{"compound": "LuYSi2O7", "space_group": "C2", "system": "at p = 4.5 GPa", "method": "HSE06", "calculated energy band gap [eV]": 6.7}